DFT results

DFT-r2SCAN gives interstitial B in Ta2AlC (space group P63/mmc) (B takes a site of C and pushes that atom out, under 1 bar each of B2H6 and H2, if no compound forms) (remark: not checked against measurements; the lowest interstitial has a host atom off its site, which may take a high barrier to reach; in the undisturbed crystal it would dissolve less, bind to vacancies more strongly and perhaps move faster; beyond the dilute limit, so only a formal value) a base-10 logarithm of the solid solubility of boron at 400 °C in atoms per matrix atom of -1.4 and a base-10 logarithm of the solid solubility of boron at 800 °C in atoms per matrix atom of 1.1.

DFT-r2SCAN predicts that interstitial B in W (space group Pm-3n) (under 1 bar each of B2H6 and H2, if no compound forms) (remark: this method missed its lab check on heats of solution) has a base-10 logarithm of the solid solubility of boron at 100 °C in atoms per matrix atom of -19.1, a base-10 logarithm of the solid solubility of boron at 400 °C in atoms per matrix atom of -8.1 and a base-10 logarithm of the solid solubility of boron at 800 °C in atoms per matrix atom of -2.8.